Q: What does r²SCAN+rVV10 give for the Mg-Nb-Zn compound MgNbZn2 (P4/mmm, #123)?
A: The D(E) averaged from about 0.2 eV below to about 0.2 eV above EF is 0.291 states/eV per atom and the Fermi velocity averaged over the Fermi surface is 5.802 10⁵ m/s.

Q: What does MS1 give for the (100) surface of Sc2MoSi2 (P4/mbm) (13.3 Å film)?
A: The D(E) averaged from about 0.2 eV below to about 0.2 eV above EF is 0.677 states/eV per atom.

Q: What does HSE06 give for the Sr-La-Ir-Ga compound SrLaIr2Ga2 (P-3m1, #164)?
A: The D(E) averaged from about 0.2 eV below to about 0.2 eV above EF is 0.542 states/eV per atom.

Task: estimate the optB88-vdW result for AsP (P2/m, #10).
Answer: D(E) averaged from about 0.2 eV below to about 0.2 eV above EF 0.150 states/eV per atom

Task: estimate the HSE06 result for a (010)-oriented surface of Ca-Y-Cu-Ga compound CaYCu2Ga4 (Amm2, #38) (10.6 Å slab).
Answer: D(E) averaged from about 0.2 eV below to about 0.2 eV above EF 0.310 states/eV per atom

Task: estimate the r2SCAN result for Heusler InNi2Mg (Fm-3m, #225).
Answer: D(E) averaged from about 0.2 eV below to about 0.2 eV above EF 0.583 states/eV per atom and Fermi velocity averaged over the Fermi surface 5.823 10⁵ m/s

Task: estimate the HSE12 result for the (110) surface of FeRhPd (P4/nmm) (7.6 Å film).
Answer: D(E) averaged from about 0.2 eV below to about 0.2 eV above EF 0.319 states/eV per atom, spin polarisation near the Fermi level -48.17 % and largest local magnetic moment (spin contribution) 3.760 μB

Q: What does PBEsol give for a (010)-oriented surface of magnesium nickel arsenide MgNi2As (Cmcm, #63) (4.8 Å slab)?
A: The D(E) averaged from about 0.2 eV below to about 0.2 eV above EF is 0.525 states/eV per atom.

Task: estimate the r2SCAN result for the (001) surface of B20 PtAl (P213) (9.7 Å film).
Answer: D(E) averaged from about 0.2 eV below to about 0.2 eV above EF 0.275 states/eV per atom

Q: What does PBEsol give for a film with its surfaces parallel to the (10-10) planes of Ti-Pd-In compound TiPdIn (about 8 Å thick, with zinc in place of the outermost indium)?
A: The D(E) averaged from about 0.2 eV below to about 0.2 eV above EF is 1.324 states/eV per atom.

Task: estimate the r²SCAN+SOC result for a (101)-oriented surface of Sc-W-Ru compound Sc4WRu5 (P4/mmm, #123) (12.3 Å slab).
Answer: D(E) averaged from about 0.2 eV below to about 0.2 eV above EF 0.637 states/eV per atom

Q: What does r2SCAN give for a film with its surfaces parallel to the (0001) planes of Cu-Sn compound Cu2Sn3 (thickness ≈ 13 Å)?
A: The D(E) averaged from about 0.2 eV below to about 0.2 eV above EF is 0.479 states/eV per atom.

Q: What does PBEsol give for a (110)-oriented surface of Ru-Co-Al compound Ru4CoAl5 (P4/mmm, #123) (6.3 Å slab)?
A: The D(E) averaged from about 0.2 eV below to about 0.2 eV above EF is 1.060 states/eV per atom, the spin polarisation near the Fermi level is -8.63 % and the largest local magnetic moment (spin contribution) is 0.589 μB.

Task: estimate the optB88-vdW result for a (110)-oriented surface of Ti-Ru-Rh compound Ti5Ru4Rh (P4/mmm, #123) (8.6 Å slab).
Answer: D(E) averaged from about 0.2 eV below to about 0.2 eV above EF 0.709 states/eV per atom

Q: What does LDA give for the hafnium telluride HfTe2 (R-3m, #166)?
A: The D(E) averaged from about 0.2 eV below to about 0.2 eV above EF is 0.263 states/eV per atom and the Fermi velocity averaged over the Fermi surface is 4.664 10⁵ m/s.

Task: estimate the PBEsol result for the yttrium copper aluminum silicide Y3CuAl3Si2 (P-62m, #189).
Answer: D(E) averaged from about 0.2 eV below to about 0.2 eV above EF 0.451 states/eV per atom, modulus of rigidity (Hill average) 64.22 GPa, polycrystalline Young's modulus (Hill) 157.2 GPa, elastic stiffness coefficient c11 157.7 GPa, elastic stiffness coefficient c12 60.60 GPa and elastic stiffness coefficient c13 60.53 GPa